- cluster of 6 Ti atoms on TiN(111) where the next N layer is replaced in full by O, lowest-energy geometry found, no chemical reaction with the support: DFT-PBEsol (remark: the same calculation in r2SCAN+rVV10 missed its lab check; its magnetic state differs between methods; an idealized termination) binding energy per atom against isolated adatoms (positive if bound) -0.85 eV, energy per atom relative to the bulk metal 0.34 eV, binding energy per atom against free atoms (positive if bound) 5.48 eV, energy to split into adsorbed clusters of 3 and 3 atoms -1.21 eV
- Bi_6 adsorbed on the (2×2) O(hcp)/Ru(0001) surface at 0.25 ML O coverage, lowest-energy geometry found, no chemical reaction with the support: RPBE (remark: the same calculation in r2SCAN+rVV10 missed its lab check; a larger cell may hold a lower, longer shape) binding energy per atom against isolated adatoms (positive if bound) -0.49 eV, energy to detach one atom as an isolated adatom -1.30 eV, binding energy per atom against free atoms (positive if bound) 2.52 eV, energy to split into adsorbed clusters of 4 and 2 atoms -1.68 eV, energy to split into adsorbed clusters of 3 and 3 atoms -2.31 eV
- W_6 on monolayer h-BN, lowest-energy geometry found, no chemical reaction with the support: HSE06+D3(BJ)//r²SCAN+rVV10 (remark: the same calculation in r2SCAN+rVV10 missed its lab check; the program warned about an electronic state) binding energy per atom against isolated adatoms (positive if bound) 3.89 eV, binding energy per atom against free atoms (positive if bound) 4.33 eV, energy to split into adsorbed clusters of 4 and 2 atoms 7.60 eV
- Rh_4 cluster on α-cristobalite SiO2(101) with 4.9 Si-CH3 groups per nm², lowest-energy geometry found, no chemical reaction with the support: HSE06+D3(BJ)//r²SCAN+rVV10 (remark: the same calculation in r2SCAN+rVV10 missed its lab check; an atom lies within the surface; rests on an intact structure that is metastable against reacting with the surface) binding energy per atom against isolated adatoms (positive if bound) 0.97 eV
- a 5-atom Ir cluster on bare TaC(100), lowest form found, unreacted with the surface: r²SCAN+rVV10 (remark: this method missed its lab check; a larger cell may hold a lower, longer shape) binding energy per atom against isolated adatoms (positive if bound) 0.82 eV, energy to detach one atom as an isolated adatom 0.97 eV, energy per atom relative to the bulk metal 1.08 eV, binding energy per atom against free atoms (positive if bound) 6.50 eV, energy to split into adsorbed clusters of 3 and 2 atoms 0.82 eV
- 4-atom Mo cluster on the Ag(111) surface, lowest-energy geometry found, no chemical reaction with the support: RPBE (remark: the same calculation in r2SCAN+rVV10 missed its lab check; rests on an intact structure that is metastable against reacting with the surface) binding energy per atom against isolated adatoms (positive if bound) 1.87 eV, energy to detach one atom as an isolated adatom 2.43 eV, energy per atom relative to the bulk metal 2.34 eV, binding energy per atom against free atoms (positive if bound) 3.31 eV, energy to split into adsorbed clusters of 2 and 2 atoms 1.73 eV
- 2-atom Mg cluster on the Cu(111) surface, lowest-energy geometry found, no chemical reaction with the support: DFT-PBEsol (remark: the same calculation in r2SCAN+rVV10 missed its lab check) binding energy per atom against isolated adatoms (positive if bound) -0.08 eV, energy to detach one atom as an isolated adatom -0.16 eV, energy per atom relative to the bulk metal -0.15 eV, binding energy per atom against free atoms (positive if bound) 1.87 eV
- 2-atom Ni cluster on the Co(0001) surface, lowest-energy geometry found, no chemical reaction with the support: RPBE (remark: the same calculation in r2SCAN+rVV10 missed its lab check) binding energy per atom against isolated adatoms (positive if bound) 0.14 eV, energy to detach one atom as an isolated adatom 0.28 eV, energy per atom relative to the bulk metal 0.72 eV, binding energy per atom against free atoms (positive if bound) 3.42 eV
- 2-atom Mo cluster on the Pt(111) surface, lowest-energy geometry found, no chemical reaction with the support: DFT-PBEsol (remark: the same calculation in r2SCAN+rVV10 missed its lab check) binding energy per atom against isolated adatoms (positive if bound) 0.23 eV, energy to detach one atom as an isolated adatom 0.45 eV, energy per atom relative to the bulk metal 1.45 eV, binding energy per atom against free atoms (positive if bound) 5.67 eV
- supported Ta_2 cluster on θ-TaN(0001) terminated by a complete NH layer at the next N positions, most stable isomer identified, with any surface reaction: r²SCAN+rVV10 (remark: this method missed its lab check; it reacts with the surface, and a lower structure may well be missing; the program warned about an electronic state; the slab's magnetism may be an artefact; an idealized termination) binding energy per atom against isolated adatoms (positive if bound) 0.23 eV, energy per atom relative to the bulk metal -0.67 eV, binding energy per atom against free atoms (positive if bound) 8.97 eV
- Ti cluster with 3 atoms on a free-standing MoS2 single layer containing V_S at one in 16 top S sites, lowest-energy geometry found, no chemical reaction with the support: r²SCAN+rVV10 (remark: this method missed its lab check; each separated part has a vacancy of its own; the program warned about an electronic state; the flat form isn't level) binding energy per atom against isolated adatoms (positive if bound) -1.29 eV
- Pd_6/GaN(10-10) (clean surface), lowest-energy geometry found, no chemical reaction with the support: rev-vdW-DF2 (remark: the same calculation in r2SCAN+rVV10 missed its lab check; a larger cell may hold a lower, longer shape) binding energy per atom against isolated adatoms (positive if bound) 0.53 eV, energy to detach one atom as an isolated adatom 0.79 eV, energy per atom relative to the bulk metal 0.79 eV, binding energy per atom against free atoms (positive if bound) 3.24 eV, energy to split into adsorbed clusters of 4 and 2 atoms 1.43 eV, energy to split into adsorbed clusters of 3 and 3 atoms 1.72 eV
- 3-atom Cu cluster on the Ta(110) surface, lowest-energy geometry found, no chemical reaction with the support: DFT-PBEsol (remark: the same calculation in r2SCAN+rVV10 missed its lab check) binding energy per atom against isolated adatoms (positive if bound) 0.10 eV, energy to detach one atom as an isolated adatom 0.18 eV, energy per atom relative to the bulk metal -0.02 eV, binding energy per atom against free atoms (positive if bound) 4.09 eV
- a 3-atom W cluster on Si(110), with one H on each top Si atom, lowest form found, including any reaction with the surface: DFT-PBEsol (remark: the same calculation in r2SCAN+rVV10 missed its lab check; it reacts with the surface, and a lower structure may well be missing) binding energy per atom against isolated adatoms (positive if bound) 0.48 eV, energy per atom relative to the bulk metal 2.39 eV, binding energy per atom against free atoms (positive if bound) 6.76 eV
- monolayer WSe2 with an adsorbed Cu_4 cluster, lowest-energy geometry found, no chemical reaction with the support: r²SCAN+rVV10 (remark: this method missed its lab check) binding energy per atom against isolated adatoms (positive if bound) 0.92 eV, energy per atom relative to the bulk metal 1.90 eV, binding energy per atom against free atoms (positive if bound) 2.24 eV, energy to split into adsorbed clusters of 2 and 2 atoms 1.55 eV
- a 2-atom Ni cluster on W(110), lowest form found, unreacted with the surface: r²SCAN+rVV10 (remark: this method missed its lab check) binding energy per atom against isolated adatoms (positive if bound) 0.13 eV, energy to detach one atom as an isolated adatom 0.25 eV, energy per atom relative to the bulk metal 0.00 eV, binding energy per atom against free atoms (positive if bound) 4.85 eV
- 4-atom aluminum nucleus on clean WC(0001) (W-terminated), lowest-energy geometry found, no chemical reaction with the support: DFT-PBEsol (remark: the same calculation in r2SCAN+rVV10 missed its lab check; a larger cell may hold a lower, longer shape) binding energy per atom against isolated adatoms (positive if bound) 0.90 eV, energy to detach one atom as an isolated adatom 0.99 eV, energy per atom relative to the bulk metal -0.52 eV, binding energy per atom against free atoms (positive if bound) 4.33 eV, energy to split into adsorbed clusters of 2 and 2 atoms 1.70 eV
- Ag_4/GaAs(110) (clean surface), lowest-energy geometry found, no chemical reaction with the support: r²SCAN+rVV10 (remark: this method missed its lab check; the flat form isn't level) binding energy per atom against isolated adatoms (positive if bound) 0.53 eV, energy per atom relative to the bulk metal 0.77 eV, binding energy per atom against free atoms (positive if bound) 2.40 eV, energy to split into adsorbed clusters of 2 and 2 atoms 0.26 eV
- Au_3/MgO(100) (clean surface), lowest-energy geometry found, no chemical reaction with the support: r²SCAN+rVV10 (remark: this method missed its lab check) binding energy per atom against isolated adatoms (positive if bound) 0.81 eV, energy to detach one atom as an isolated adatom 0.69 eV, energy per atom relative to the bulk metal 1.66 eV, binding energy per atom against free atoms (positive if bound) 2.16 eV
- adsorbed Pt2 cluster on otherwise adsorbate-free wurtzite ZnO(10-10), lowest-energy geometry found, no chemical reaction with the support: HSE06+D3(BJ)//r²SCAN+rVV10 (remark: the same calculation in r2SCAN+rVV10 missed its lab check) binding energy per atom against isolated adatoms (positive if bound) 0.50 eV, energy to detach one atom as an isolated adatom 1.01 eV, binding energy per atom against free atoms (positive if bound) 3.28 eV
- monolayer WS2 with an adsorbed Sb_4 cluster, lowest-energy geometry found, no chemical reaction with the support: HSE06+D3(BJ)//r²SCAN+rVV10 (remark: the same calculation in r2SCAN+rVV10 missed its lab check) binding energy per atom against isolated adatoms (positive if bound) 2.12 eV, binding energy per atom against free atoms (positive if bound) 2.57 eV, energy to split into adsorbed clusters of 2 and 2 atoms 3.29 eV
- Pd_5/AlN(10-10) (clean surface), lowest-energy geometry found, no chemical reaction with the support: r²SCAN+rVV10 (remark: this method missed its lab check; a larger cell may hold a lower, longer shape) binding energy per atom against isolated adatoms (positive if bound) 0.52 eV, energy to detach one atom as an isolated adatom 0.96 eV, binding energy per atom against free atoms (positive if bound) 3.57 eV, energy to split into adsorbed clusters of 3 and 2 atoms 1.29 eV
- Cu_3/hydroxylated α-Al2O3(0001) with 15.3 μ-OH per nm², lowest-energy geometry found, no chemical reaction with the support: r²SCAN+rVV10 (remark: this method missed its lab check) binding energy per atom against isolated adatoms (positive if bound) 0.90 eV, energy per atom relative to the bulk metal 2.13 eV, binding energy per atom against free atoms (positive if bound) 2.00 eV
- Mo4 adsorbed on single-layer 1T-HfS2, lowest-energy geometry found, no chemical reaction with the support: DFT-PBEsol (remark: the same calculation in r2SCAN+rVV10 missed its lab check; rests on an intact structure that is metastable against reacting with the surface) binding energy per atom against isolated adatoms (positive if bound) 0.33 eV, energy to detach one atom as an isolated adatom 1.53 eV, energy per atom relative to the bulk metal 2.16 eV, binding energy per atom against free atoms (positive if bound) 4.96 eV, energy to split into adsorbed clusters of 2 and 2 atoms 3.14 eV